compound  space group  system  functional  remark  result  measured
orthorhombic SnZrTe4  Cmc21  -  r2SCAN+D3(BJ)  -  unit-cell parameter a 4.078 angstrom; b lattice parameter 16.41 angstrom; c lattice constant 11.45 angstrom; density 6.247 g cm⁻³; mean nearest-neighbour distance 2.831 angstrom; mean interlayer spacing ⟨d⟩ 8.203 angstrom  -
Ba4PI5  P-1  Cl substituting for I (site 3 of 3), 1 in 15  r2SCAN  -  unit-cell parameter a 4.917 angstrom; b lattice parameter 9.592 angstrom; c lattice constant 10.99 angstrom; average distance from the dopant site to its 3 nearest neighbors 3.037 angstrom; volume change per atom -0.588 %  -
trigonal SnGaBaH  P3m1  As substitutional on Sn, 1-in-9 replacement  r2SCAN  -  unit-cell parameter a 4.560 angstrom; c lattice constant 5.326 angstrom; average distance from the dopant site to its 3 nearest neighbors 2.641 angstrom; volume change per atom -1.083 %  -
tetragonal W6Ta  I4/mmm  vanadium substitutional on W (site 3 of 3), 1-in-30 replacement  PBEsol  -  unit-cell parameter a 3.162 angstrom; c lattice constant 22.19 angstrom; average distance from the dopant site to its 8 nearest neighbors 2.715 angstrom; volume change per atom -0.451 %  -
rhombohedral ReLiO3  R3c  -  r2SCAN  -  unit-cell parameter a 5.059 angstrom; c lattice constant 13.49 angstrom; density 8.036 g cm⁻³; mean nearest-neighbour distance 1.940 angstrom; shortest interatomic distance 1.921 angstrom  a = 5.092, c = 13.403 Å (LiNbO3 type, neutron powder diffraction)
rhombohedral ordered Hf0.75Ti0.25Se2  R-3m  -  HSE06+D3  -  unit-cell parameter a 7.384 angstrom; c lattice constant 19.41 angstrom; density 6.606 g cm⁻³; mean nearest-neighbour distance 2.605 angstrom; mean interlayer spacing ⟨d⟩ 6.470 angstrom  -
trirutile-type Ta2NiO6  -  Sn substitutional on Ni, 1-in-4 replacement  r2SCAN  -  unit-cell parameter a 4.738 angstrom; c lattice constant 9.190 angstrom; average distance from the dopant site to its 6 nearest neighbors 2.084 angstrom; volume change per atom 1.621 %  -
tetragonal CuAu5Mg4  P4/mmm  Cd substitutional on Mg (8-fold site), 1-in-16 replacement  r2SCAN  -  unit-cell parameter a 3.272 angstrom; c lattice constant 15.79 angstrom; average distance from the dopant site to its 8 nearest neighbors 2.901 angstrom; volume change per atom 0.436 %  -
MgScNiCu  F-43m  -  r2SCAN  -  unit-cell parameter a 6.257 angstrom; density 5.192 g cm⁻³; mean nearest-neighbour distance 2.709 angstrom; shortest interatomic distance 2.709 angstrom  -
Hf3NiGe2  Pnma  -  r2SCAN  -  unit-cell parameter a 10.63 angstrom; b lattice parameter 3.861 angstrom; c lattice constant 10.31 angstrom; density 11.60 g cm⁻³; mean nearest-neighbour distance 2.512 angstrom; shortest interatomic distance 2.354 angstrom  -
orthorhombic Al4Np  Imma  In substitutional on Al (11-fold site), doped with 12.5% indium  PBEsol  not the ground state  unit-cell parameter a 4.452 angstrom; b lattice parameter 6.088 angstrom; c lattice constant 13.99 angstrom; average distance from the dopant site to its 11 nearest neighbors 2.964 angstrom; volume change per atom 4.082 %  -
monoclinic SnZrHf2Se8  P2/m  Sb substitutional on Se (site 3 of 4), 1-in-16 replacement  r2SCAN+D3(BJ)  -  unit-cell parameter a 6.584 angstrom; b lattice parameter 3.771 angstrom; c lattice constant 12.64 angstrom; average distance from the dopant site to its 3 nearest neighbors 2.964 angstrom; volume change per atom 1.770 %  -